optB88-vdW predicts that ScAsTe in P4/nmm, #129 has a D(E) averaged from about 0.4 eV below to about 0.4 eV above EF of 0.320 states/eV per atom.
DFT (PBEsol) gives MoTa5N6 in P-6, #174 a D(E) averaged from about 0.4 eV below to about 0.4 eV above EF of 0.307 states/eV per atom.
vdW-DF3-opt1 predicts that a Hf-on-vanadium substitution (Hf_{V}) (site 1 of 2) in NbTaVC3 in P3m1, #156 (25% Hf) has a D(E) averaged from about 0.4 eV below to about 0.4 eV above EF of 0.391 states/eV per atom.
DFT (PBEsol) predicts that an Al-on-Zn substitution (AlZn) in SnZnAu2Sr in I-4m2, #119 (1 in 5) has a D(E) averaged from about 0.4 eV below to about 0.4 eV above EF of 0.449 states/eV per atom.
DFT (PBEsol) predicts that a neutral Co vacancy (VCo) in orthorhombic CoLa2O4 (28-atom cell) has a D(E) averaged from about 0.4 eV below to about 0.4 eV above EF of 0.209 states/eV per atom, a spin polarization near EF of -54.63 %, a total spin magnetic moment of the cell of 2.828 μB and a highest spin magnetic moment among all atomic sites of 1.988 μB.
r2SCAN meta-GGA predicts that a sheet of HfSbS4 has a D(E) averaged from about 0.4 eV below to about 0.4 eV above EF of 0.251 states/eV per atom.
N12-SX gives Al2HfMg in P4/mmm, #123 a D(E) averaged from about 0.4 eV below to about 0.4 eV above EF of 0.251 states/eV per atom.
TM predicts that a Nb-on-Sc substitution (NbSc) in InPt2ScSr in I-4m2, #119 (1 in 5) has a D(E) averaged from about 0.4 eV below to about 0.4 eV above EF of 0.692 states/eV per atom.
HSE06 hybrid DFT gives Al4Ni3Co2Ti in P4mm, #99 a D(E) averaged from about 0.4 eV below to about 0.4 eV above EF of 0.390 states/eV per atom.
DFT (PBEsol) gives RuNb2 in Fmmm, #69 (remark: doubtful: the average over energy may be far from the value at the Fermi level itself, and can even change the other way) a D(E) averaged from about 0.4 eV below to about 0.4 eV above EF of 0.887 states/eV per atom.
DFT (PBEsol) gives Cu2SiTe4 in P-42m, #111 a D(E) averaged from about 0.4 eV below to about 0.4 eV above EF of 0.627 states/eV per atom.
r2SCAN meta-GGA predicts that V substituting for Cr (next to 4 Cr and 4 Ti) in TiCr2Mn in F-43m (1 in 16) has a D(E) averaged from about 0.4 eV below to about 0.4 eV above EF of 0.769 states/eV per atom.
SCAN+rVV10 gives a Sc-on-Ta substitution (ScTa) in α-Ta2C in P-3m1, #164 (1 in 18) a D(E) averaged from about 0.4 eV below to about 0.4 eV above EF of 0.314 states/eV per atom.
HSE06 hybrid DFT gives a N-on-O substitution (NO) in Nb6O in C2/m, #12 (1 in 4) a D(E) averaged from about 0.4 eV below to about 0.4 eV above EF of 0.528 states/eV per atom.
vdW-DF-cx gives a Pt-on-Ni substitution (PtNi) (next to 4 Fe, 4 Mn and 4 Ni) in Ni2Pd3Fe3Mn2 in P4mm, #99 (25% Pt) (remark: not the ground state) a D(E) averaged from about 0.4 eV below to about 0.4 eV above EF of 0.879 states/eV per atom, a spin polarization near EF of -45.45 %, a total spin magnetic moment of the cell of 36.49 μB and a highest spin magnetic moment among all atomic sites of 3.768 μB.
DFT-LDA gives neutral Al on the Zn site (AlZn) in Al7Zn2Y3 in R-3m, #166 (48-atom cell) (remark: doubtful) a D(E) averaged from about 0.4 eV below to about 0.4 eV above EF of 0.365 states/eV per atom.
BEEF-vdW gives a neutral Sb vacancy (VSb) in ZrHfSbAs in P6_3mc, #186 (32-atom cell) a D(E) averaged from about 0.4 eV below to about 0.4 eV above EF of 0.418 states/eV per atom.
r2SCAN meta-GGA gives U2Ir2In in P4/mbm a D(E) averaged from about 0.4 eV below to about 0.4 eV above EF of 1.287 states/eV per atom, a spin polarization near EF of 45.89 % and a highest spin magnetic moment among all atomic sites of 1.814 μB.
DFT-LDA predicts that W3GeSi5 in Fmm2, #42 has a D(E) averaged from about 0.4 eV below to about 0.4 eV above EF of 0.165 states/eV per atom.
DFT (PBEsol) gives YSi3 in I4/mmm, #139 a D(E) averaged from about 0.4 eV below to about 0.4 eV above EF of 0.380 states/eV per atom.
MS-B86bl predicts that a Sc-on-Nb substitution (ScNb) in W4NbTa3 in Pmmm, #47 (1 in 4) has a D(E) averaged from about 0.4 eV below to about 0.4 eV above EF of 0.810 states/eV per atom.
DFT (PBEsol) gives an Al-on-Si substitution (AlSi) (5-fold site) in IrTbSi3 in I4mm, #107 (1 in 15) a D(E) averaged from about 0.4 eV below to about 0.4 eV above EF of 1.428 states/eV per atom, a spin polarization near EF of -80.92 %, a total spin magnetic moment of the cell of 28.92 μB and a highest spin magnetic moment among all atomic sites of 5.821 μB.
HISS gives a Si-on-Sb substitution (SiSb) in Pt2PdSb2 in R-3m, #166 (1 in 14) a D(E) averaged from about 0.4 eV below to about 0.4 eV above EF of 0.289 states/eV per atom.
DFT (PBEsol) gives neutral Cu on the Ir site (CuIr) in CuAg3Co3Ir in P-4m2, #115 (32-atom cell) a D(E) averaged from about 0.4 eV below to about 0.4 eV above EF of 1.034 states/eV per atom, a spin polarization near EF of -65.04 %, a total spin magnetic moment of the cell of 22.77 μB and a highest spin magnetic moment among all atomic sites of 1.805 μB.
rev-vdW-DF2 predicts that Ni5SiS2 in I4/mmm has a D(E) averaged from about 0.4 eV below to about 0.4 eV above EF of 0.587 states/eV per atom.
HSE06 hybrid DFT predicts that a Sn-on-Al substitution (SnAl) (site 1 of 3) in Al4Pt3IrCa2 in C222, #21 (1 in 12) has a D(E) averaged from about 0.4 eV below to about 0.4 eV above EF of 0.321 states/eV per atom.
r2SCAN meta-GGA gives a neutral Te-on-Hf antisite in HfZrCTe in P63mc (32-atom cell) a D(E) averaged from about 0.4 eV below to about 0.4 eV above EF of 0.269 states/eV per atom.
DFT (PBEsol) predicts that a neutral Co vacancy (VCo) (site 1 of 2) in Co3Fe5 in P4/mmm, #123 (32-atom cell) has a D(E) averaged from about 0.4 eV below to about 0.4 eV above EF of 0.674 states/eV per atom, a spin polarization near EF of -26.91 %, a total spin magnetic moment of the cell of 70.98 μB and a highest spin magnetic moment among all atomic sites of 2.766 μB.
HSE06 hybrid DFT predicts that Ti10Ge3Si3 in Amm2, #38 has a D(E) averaged from about 0.4 eV below to about 0.4 eV above EF of 0.422 states/eV per atom.
DFT (PBEsol) gives a neutral Zr vacancy (VZr) in Al2PdPtZr2 in P-6m2, #187 (36-atom cell) a D(E) averaged from about 0.4 eV below to about 0.4 eV above EF of 0.598 states/eV per atom.
HSE06 hybrid DFT predicts that InPd4La2Ge3 in P-4m2, #115 has a D(E) averaged from about 0.4 eV below to about 0.4 eV above EF of 0.458 states/eV per atom.
revTPSS gives Al3Au2Y3 in P-62m, #189 a D(E) averaged from about 0.4 eV below to about 0.4 eV above EF of 0.615 states/eV per atom.